Within r2SCAN meta-GGA, SrAg4In8 (space group C2/m, No. 12) is found to have a unit cell dimension a of 11.68 angstrom, a lattice constant b of 10.05 angstrom and a lattice constant c of 5.936 angstrom.

Sr3Mn2O7 (space group I4/mmm) was studied in r2SCAN meta-GGA (remark: not the ground state), where its unit cell dimension a equals 3.802 angstrom and its lattice constant c equals 20.03 angstrom.

BaCu4P2 (space group R-3m) was studied in r2SCAN meta-GGA, where its unit cell dimension a equals 4.059 angstrom, its lattice constant c equals 24.44 angstrom, its ρ equals 6.479 g/cc, its ⟨d_NN⟩ equals 2.475 angstrom and its separation of the closest pair of atoms equals 2.334 angstrom.

A Zn dopant on an In site in AgInSe2 (space group R-3m, No. 166) (25% Zn-doped) was studied in DFT (PBEsol), where its unit cell dimension a equals 3.911 angstrom, its lattice constant c equals 19.23 angstrom, its average of the 6 shortest interatomic distances from the doping site equals 2.719 angstrom and its atomic volume change ΔΩ/Ω_0 equals -2.095 %.

An Ir dopant on a Ta site in alpha-Ta2C (space group P-3m1, No. 164) (8.33% Ir-doped) was studied in r2SCAN meta-GGA, where its unit cell dimension a equals 3.110 angstrom, its lattice constant c equals 4.873 angstrom, its average of the 3 shortest interatomic distances from the doping site equals 2.238 angstrom and its atomic volume change ΔΩ/Ω_0 equals -1.448 %.

Within r2SCAN meta-GGA, In4Al3P7 (space group R3m, No. 160) is found to have a unit cell dimension a of 4.043 angstrom and a lattice constant c of 69.57 angstrom.

HfSi2 (space group C2/c, No. 15) was studied in r2SCAN meta-GGA, where its unit cell dimension a equals 3.656 angstrom, its lattice constant b equals 14.60 angstrom and its lattice constant c equals 3.637 angstrom.

Ta4SnC2As (space group P-6m2, No. 187) was studied in r2SCAN meta-GGA, where its unit cell dimension a equals 3.299 angstrom and its lattice constant c equals 12.71 angstrom.

Ba3MgY3Se8 (space group R-3m, No. 166) was studied in r2SCAN meta-GGA, where its unit cell dimension a equals 8.384 angstrom and its lattice constant c equals 22.40 angstrom.

Within r2SCAN meta-GGA, a Cl dopant on a N site (site 4 of 4) in Ti5Ta3N4 (space group P4mm, No. 99) (substitution level 1/16) is found to have a unit cell dimension a of 3.099 angstrom, a lattice constant c of 16.02 angstrom, an average of the 6 shortest interatomic distances from the doping site of 2.423 angstrom and an atomic volume change ΔΩ/Ω_0 of 1.893 %.

An Ag dopant on a Pt site in La8RuIrPt2 (space group P2/m, No. 10) (substitution level 1/8) was studied in DFT (PBEsol), where its unit cell dimension a equals 6.686 angstrom, its lattice constant b equals 8.487 angstrom, its lattice constant c equals 6.831 angstrom, its average of the 6 shortest interatomic distances from the doping site equals 3.053 angstrom and its atomic volume change ΔΩ/Ω_0 equals 0.087 %.

Within HSE06 hybrid DFT, BaAu2O2 (space group I41/amd) is found to have a unit cell dimension a of 6.074 angstrom and a lattice constant c of 10.49 angstrom.

A film, in (001) orientation, of Co5Ni2 (around 11 Å thick, {210} surface in the parent cubic setting) was studied in DFT (PBEsol), where its unit cell dimension a equals 3.486 angstrom, its lattice constant b equals 7.715 angstrom, its ⟨d_NN⟩ equals 2.367 angstrom and its separation of the outermost nuclei along the surface normal equals 9.739 angstrom.

Within r2SCAN meta-GGA, a Pd dopant on a Ni site (next to 2 Au and 10 Ni) in Ni8Au (space group I4/mmm, No. 139) (6.25% Pd-doped) is found to have a unit cell dimension a of 7.638 angstrom, a lattice constant c of 3.594 angstrom, an average of the 12 shortest interatomic distances from the doping site of 2.596 angstrom and an atomic volume change ΔΩ/Ω_0 of 2.735 %.

A Hf dopant on a vanadium site in Ag3VSe4 (space group Pmn21, No. 31) (substitution level 1/4) was studied in r2SCAN meta-GGA, where its unit cell dimension a equals 8.082 angstrom, its lattice constant b equals 7.180 angstrom, its lattice constant c equals 7.061 angstrom, its average of the 4 shortest interatomic distances from the doping site equals 2.516 angstrom and its atomic volume change ΔΩ/Ω_0 equals 1.242 %.

A vanadium dopant on a Zr site in ZrPdAg (space group P4/nmm, No. 129) (substitution level 1/8) was studied in r2SCAN meta-GGA, where its unit cell dimension a equals 3.366 angstrom, its lattice constant c equals 9.455 angstrom, its average of the 14 shortest interatomic distances from the doping site equals 3.043 angstrom and its atomic volume change ΔΩ/Ω_0 equals -2.076 %.

In3Al2P2As3 (space group Imm2, No. 44) was studied in HSE06 hybrid DFT, where its unit cell dimension a equals 4.130 angstrom, its lattice constant b equals 4.141 angstrom, its lattice constant c equals 29.28 angstrom, its ρ equals 4.544 g/cc, its ⟨d_NN⟩ equals 2.513 angstrom and its separation of the closest pair of atoms equals 2.418 angstrom.

A Li dopant on a Ru site in CsCl-type RuSi (substitution level 1/16) was studied in r2SCAN meta-GGA, where its unit cell dimension a equals 2.910 angstrom, its average of the 8 shortest interatomic distances from the doping site equals 2.494 angstrom and its atomic volume change ΔΩ/Ω_0 equals -0.301 %.

A Sn dopant on a Pb site in PbTiO3 (space group P21/m, No. 11) (substitution level 1/6) was studied in HSE06 hybrid DFT, where its unit cell dimension a equals 6.240 angstrom, its lattice constant b equals 3.821 angstrom, its lattice constant c equals 6.759 angstrom, its average of the 5 shortest interatomic distances from the doping site equals 2.419 angstrom and its atomic volume change ΔΩ/Ω_0 equals -1.109 %.

Pb3SSe2 (space group P-1, No. 2) was studied in r2SCAN meta-GGA, where its unit cell dimension a equals 4.323 angstrom, its lattice constant b equals 7.479 angstrom and its lattice constant c equals 11.43 angstrom.

Within DFT (PBEsol), a Mn dopant on a Pt site (next to 8 Al, 1 Cu, 1 Ni and 4 Pt) in Pt2Ni3CuAl6 (space group Amm2, No. 38) (substitution level 1/4) is found to have a unit cell dimension a of 2.935 angstrom, a lattice constant b of 5.873 angstrom, a lattice constant c of 17.47 angstrom, an average of the 14 shortest interatomic distances from the doping site of 2.718 angstrom and an atomic volume change ΔΩ/Ω_0 of -1.904 %.

Within r2SCAN meta-GGA, a Cd dopant on an In site (site 5 of 5) in In5GaNAs5 (space group P1, No. 1) (substitution level 1/10) is found to have a unit cell dimension a of 4.068 angstrom, a lattice constant b of 7.172 angstrom, a lattice constant c of 11.06 angstrom, an average of the 4 shortest interatomic distances from the doping site of 2.586 angstrom and an atomic volume change ΔΩ/Ω_0 of -0.493 %.

Within r2SCAN meta-GGA, Y6As2PTe3 (space group P-1, No. 2) is found to have a unit cell dimension a of 4.173 angstrom, a lattice constant b of 8.546 angstrom and a lattice constant c of 9.517 angstrom.

A Hf dopant on a Ti site in TiRhZn (space group P-3m1, No. 164) (substitution level 1/12) was studied in r2SCAN meta-GGA, where its unit cell dimension a equals 4.377 angstrom, its lattice constant c equals 5.269 angstrom, its average of the 14 shortest interatomic distances from the doping site equals 2.895 angstrom and its atomic volume change ΔΩ/Ω_0 equals 1.100 %.